Simulation summary

CoCaF5 (C2/c)
functional: SOGGA
remark: not the ground state
calculated HOMO-LUMO gap: 0.193 eV

Ni2Pd (P-3m1), (10-10)-oriented surface, thickness t = 4.5 Å
functional: HSE06
remark: doubtful: it includes the strain energy of another functional's geometry
surface energy γ: 1.55 J/m^2

Zn5Ir4, slab model of the (110) surface, ≈11-Å-thick layer, film plane {100} in the underlying cubic frame, outermost Zn exchanged for Cd
functional: GGA-PBEsol
DOS within ~0.2 eV of EF: 0.916 states/eV per atom

Ni7PdFe4 (Cmmm)
functional: GGA-PBEsol
mean bond length at the Pd site for 12-fold coordination: 2.533 Å

InAl4P2As3 (Imm2), Cd substituting for Al (site 1 of 4), 1 in 12
functional: r²SCAN
calculated largest Eg near the Fermi energy: 1.531 eV
calculated HOMO-LUMO gap: 0.000 eV

MnFe4 (Fmmm)
functional: MACE-MPA-0 (machine-learned potential)
ΔHf: 0.03 eV atom⁻¹

ordered Ta0.5Nb0.5As (Imm2), -2.4% (001) epitaxial strain, {001} in tetragonal indexing
functional: HSE06
calculated HOMO-LUMO gap: 0.000 eV

MnAgIn2Te4 (I-42m), Re substituting for Mn, 1 in 4
functional: r2SCAN+rVV10
DOS within ~0.4 eV of EF: 0.293 states/eV per atom
spin polarisation of the electronic states near the Fermi level: -15.80 %
net spin magnetic moment per cell: 14.49 μ_B
maximum spin magnetic moment on a single atom: 4.490 μ_B